Simulation summary

crystal & space group & method & remark & formation energy [eV per atom] \\
\hline
CaMg3Sc2Ag6 & I4mm & GAM & - & -0.08 \\
Sc$_{3}$CoRuNi & I4/mmm & LDA & doubtful: it includes the strain energy of another functional's geometry & -0.51 \\
Cu$_{2}$CaGeS$_{4}$ & I$\bar{4}$2m & PBEsol & - & -0.77 \\
Hf$_{2}$ZrSe$_{4}$S$_{2}$ & Cm & r2SCAN+D3(BJ) & doubtful: it includes the strain energy of another functional's geometry & -1.59 \\
Li$_{2}$YBiTe$_{4}$ & P2/m & PBEsol & - & -0.91 \\
BaAuO$_{2}$ & C2/m & PBEsol & - & -1.50 \\
MoSi2-type TaNi$_{2}$ & - & LDA & doubtful: it includes the strain energy of another functional's geometry & -0.34 \\
SrZn$_{2}$N$_{2}$ & P$\bar{3}$m1 & RPA@r2SCAN & - & -0.43 \\